First-principles data

LDA (VWN) gives La2GeBr2 [R-3m] (on the lattice of La2GeI2) (remark: doubtful) a hole mass (harmonic mean over directions) of 0.944 m_e.
PBE0@PBE gives AlB3N4 [Pm] (+1.8% shear strain between [100] and [010]) a calculated band gap of 4.92 eV.
PBEsol gives Ag2Cu3Al5 [C2/m] a shortest distance from Ag to its first shell of neighbours of 2.686 Å and a longest distance from Ag to its first shell of neighbours of 2.783 Å.
PBE predicts that TaNbO5 [C2/m] (-2% uniaxial strain along [010]) has a longest distance from Nb to its first shell of neighbours of 2.245 Å and a mean transverse strain of 0.455 %.
PBEsol predicts that InAlAsSb [Pmm2] (+1% biaxial strain in the (001) plane) has an energy relative to the unstrained cell of 1.336 meV/atom and a mean in-plane stress, positive in tension of 0.727 GPa.
BLYP predicts that PbSrTi2O6 [P-6m2] (remark: doubtful: it includes the strain energy of another functional's geometry) has a formation energy of -2.69 eV/atom.
SCAN gives CsRb [P4/mmm] (-3.6% biaxial strain in the (001) plane) (remark: doubtful: it relaxed to a cell whose proportions differ from the given one's by over 8%) a density of states within about 0.2 eV of the Fermi level of 0.971 states/eV per atom, a mean Fermi velocity of 5.171 10⁵ m/s, an energy relative to the unstrained cell of 2.142 meV/atom and a mean in-plane stress, positive in tension of -0.028 GPa.
PBEsol gives Ta5VN6 [P-6] (+0.5% uniaxial strain along [1-100]) a volume of 10.9 Å³/atom.